DFT results

| Crystal | Space group | Case | Method | Remark | γ_surf [J m-2] |
|---|---|---|---|---|---|
| (11-20)-oriented rhombohedral InScSe2 surface | No. 166 | 7.7 Å film | r2SCAN meta-GGA | - | 0.53 |
| (100)-oriented monoclinic Au5Hf surface | No. 12 | 17.6 Å film | HSE06 hybrid DFT | doubtful: it includes the strain energy of another functional's geometry | 1.11 |
| Y3Ag2Al | P-3m1 | (10-10) surface, 8.7 Å film | HSE06 hybrid DFT | doubtful: it includes the strain energy of another functional's geometry | 1.13 |
| (110)-oriented tetragonal Au4Ta surface | No. 139 | 4.1 Å film | r2SCAN+D3(BJ) | - | 1.77 |
| (110)-oriented tetragonal Pt3Co surface | No. 123 | 3.8 Å film | MEAM (force field) | - | 2.27 |
| (110)-oriented tetragonal GaAgSr2 surface | No. 123 | 10.8 Å film | HSE06 hybrid DFT | doubtful: it includes the strain energy of another functional's geometry | 0.45 |
| CaYAuSn | F-43m | (110) surface, 10.3 Å film | DFT-LDA | doubtful: it includes the strain energy of another functional's geometry | 0.86 |
| SnAu | Pm-3m | (110) surface, 7.4 Å film | DFT (PBEsol) | - | 0.50 |
| (11-20)-oriented hexagonal ZnCaGe surface | No. 194 | 8.5 Å film | r2SCAN meta-GGA | - | 1.12 |
| (100)-oriented tetragonal InLaMg2Si surface | No. 107 | 8.8 Å film | mBEEF | doubtful: it includes the strain energy of another functional's geometry | 1.01 |
| (11-20)-oriented rhombohedral Al3AgNi surface | No. 160 | 8.5 Å film | EAM (force field) | - | 1.13 |
| (110)-oriented tetragonal Pt3V2 surface | No. 139 | 7.6 Å film | MACE-MPA-0 (machine-learned potential) | - | 2.26 |
| (001)-oriented orthorhombic Au2NiLa surface | No. 63 | 7.5 Å film | r2SCAN meta-GGA | - | 1.25 |
| (11-20)-oriented rhombohedral Zr2NaAsTe2 surface | No. 166 | 7.9 Å film | r2SCAN+SOC | doubtful: it includes the strain energy of another functional's geometry | 0.78 |
| (10-11)-oriented rhombohedral Sn2Mn3 surface | No. 166 | 8.9 Å film | r2SCAN meta-GGA | not the ground state; doubtful | 0.92 |
| (010)-oriented orthorhombic Rh6Mg5Si surface | No. 65 | 19.3 Å film | DFT (PBEsol) | - | 1.62 |